crystal, space group, system, theory, remark, result
BaSrCu2As2, P-3m1, -, HSE, doubtful, calculated direct band gap 0.878 eV
hexagonal HfSe, P-6m2, -, GGA-PBEsol, -, elastic modulus C33 256.7 GPa; elastic modulus C44 140.3 GPa; polycrystalline Poisson's ratio ν (Hill average) 0.251; polycrystalline P-wave velocity 4.737 km/s; polycrystalline shear wave velocity 2.733 km/s; θD^el 340.1 K
rhombohedral ZrTeH₂, R-3m, -, rVV10, -, bulk modulus B 50 GPa
rhombohedral CaSrBr₂, R-3m, uniaxially strained by +3% along [1-100], PET-OMat-S (machine-learned potential), without LO-TO splitting, highest-frequency Γ mode without LO–TO splitting 148 1/cm
tetragonal Au₃CaB, P4mm, -, GGA-PBEsol, -, lowest optical-branch frequency at the BZ center (negative for an imaginary mode) 41.47 1/cm
triclinic CdZn₃SSe₂Te, P1, uniaxially strained by -0.8% along [001], r2SCAN+SOC, -, calculated direct band gap 1.402 eV
rhombohedral Nb₃Ti₂, R-3m, -, SevenNet-0 (machine-learned potential), -, GH 9.75 GPa; Young's modulus (Voigt–Reuss–Hill average) 28.60 GPa; elastic modulus C11 158.5 GPa; elastic modulus C12 137.4 GPa; elastic modulus C13 133.5 GPa; elastic modulus C33 152.8 GPa
trigonal AlGa₂PSb₂, P3m1, -, HSE, -, GH 37.61 GPa; Young's modulus (Voigt–Reuss–Hill average) 93.66 GPa; elastic modulus C11 113.9 GPa; elastic modulus C12 34.28 GPa; elastic modulus C13 30.86 GPa; elastic modulus C33 132.2 GPa
Sr2CrNbO6, C2/m, -, r²SCAN, not the ground state; doubtful, hole effective mass (harmonic mean over directions) 2.943 mₑ
rhombohedral Hf₂CS, R-3m, -, GGA-PBEsol, -, formation energy from the elements -1.35 eV atom⁻¹
tetragonal AgVZr, P4/nmm, -, HSE, -, calculated bandgap energy 0.00 eV
GaAlSb2, R3m, -1.2% biaxial strain in the (0001) plane, r²SCAN, -, lattice parameter along the a axis 4.305 Å; unit-cell parameter c 21.45 Å; mass per unit volume 4.922 g/cc; mean distance to the closest neighbouring atom 2.647 Å; minimum first-shell distance around Ga 2.645 Å; distance from gallium to the furthest atom in its first coordination sphere 2.656 Å
ZnHgSe2, P3m1, on the lattice of CdHgSe2, r²SCAN, -, lowest optical-branch frequency at the BZ center (negative for an imaginary mode) 23.26 1/cm
orthorhombic Al₄CdPdY₂, Amm2, -, r²SCAN, -, calculated bandgap energy 0.00 eV
C15 Cr₂Ta, -, uniaxially strained by -1% along [111], PET-OMAD-S (machine-learned potential), -, total energy per atom referenced to zero strain 0.434 meV/atom; uniaxial stress σ (positive in tension) -1.064 GPa
triclinic P₄SeS, P-1, -, rVV10, -, formation energy from the elements -0.03 eV atom⁻¹